We ran HSE06 ΔSCF on r2SCAN+rVV10 geometries on a Si atom (in C4H12NSi; bonded to N and 2 C, and to O of the surface) of reacted SiMe3(NMe2) (split into C4H12NSi (on Al and O) and CH3 (on Al)) on bare amorphous Al2O3 (coverage 0.90 per nm²) (remark: not checked against measurements; one small patch, and a learned potential made the glass; other products may be lower) and found that its Si 2p3/2 core-level shift relative to Si bonded to N and 3 C in gas-phase SiMe3(NMe2) is 1.55 eV. We ran DD-r2SCAN + one-dimensional multiphonon theory with HSE06 coupling on nitrogen replacing oxygen (NO) in anatase titanium dioxide (spin state with total moment 0 μB for defect charge +1 and 1 μB for defect charge 0, metastable form of the defect at charge +1) (remark: one charge is never the lowest (negative U); a lower electronic state was found; the host also self-traps holes; such values missed their lab check badly, and real capture can be far faster) and found that its hole-capture cross section of the 0 charge state at 300 K, direct multiphonon process is 3.7e-15 cm². When three-step thermal ALD of NiSi on Ni,Si-terminated NiSi (010) (b < a < c) with Ni(CO)4 first, Si2Cl6 second and H2 third (doses: 10 Pa for 2 s then 100 Pa for 10 s then 100 Pa for 10 s, with 5 s purges) is calculated with a mean-field microkinetic model on RPBE//rev-vdW-DF2 (worse than guessing on published processes) (remark: this model missed its lab check; growth from the precursor alone may be false; the model has no sink for the precursor's carbon, so any that stays limits growth; saturation is unsure, as dense layers rebuild the surface; unlimited, CVD-like growth from an endless supply of gas, off the film's composition; not yet steady), the net Ni GPC at 400 °C is 0.22 atoms/nm² and the net Si GPC at 400 °C is 0.00 atoms/nm². We ran rev-vdW-DF2 on the reaction SiF(CH3)3* → Si(CH3)3* + F* on Pt(111) (remark: this method missed its lab check) and found that its E_a from the adsorbed reactant is 1.38 eV and its transition-state energy relative to the gas-phase reactant is 0.91 eV. We ran HISS on interstitial H near SiO2 on the (0001)/(000-1) faces of 4H-SiC, model 3 (SiO2/4H-SiC interface 1 (Si face, (0001)), 4.9 Å into the 4H-SiC, bonded to 1 C and 1 Si for q = +1, to 3 Si for q = -1) (remark: one site in one model; a metastable level in HSE06; the same calculation in HSE06 missed its lab check) and found that its Fermi level above the 4H-SiC VBM at which charge states +1 and 0 have equal formation energy is 2.84 eV and its Fermi level above the 4H-SiC VBM at which charge states 0 and -1 have equal formation energy is 1.54 eV. When Pd-segregated Mo(110)/TiN(001) coincidence interface (substituting on the most compressed Mo site, one solute atom per 0.84 nm², matched at 12:10 surface cells, rotated by 26.2°, TiN strained by -1.9% and -4.1%) is calculated with r2SCAN (remark: not checked against measurements; an idealized interface, with no sites tried inside the TiN), the ΔE_seg (bulk Mo substitutional reference, negative = exothermic segregation) is -0.46 eV. When N on O's site next to a vacancy of Ga in β-Ga2O3 (space group C2/m) (on the Ga site with 4 O neighbours at a mean 1.84 Å and the O site with 3 Ga neighbours at a mean 1.87 Å, net spin 2 μB at charge 0 and 1 μB at charge -1) is calculated with r2SCAN (remark: one charge is never the lowest (negative U)), the mass-weighted displacement ΔQ between charge states 0 and -1 is 4.17 amu^½ Å and the maximum displacement of any atom between the q = 0 and q = -1 geometries is 0.37 Å. When the reaction Rh(EtCp)(chd)* → Rh(cyclo[C(CHCH3)CHCHCHCH])(chd)* + H* on Rh(211) (chd: 1,3-cyclohexadiene) is calculated with rev-vdW-DF2 (remark: this method missed its lab check; an adsorbate's ring lies on the surface, and has nearly left its metal), the E_a from the adsorbed reactant is 0.74 eV.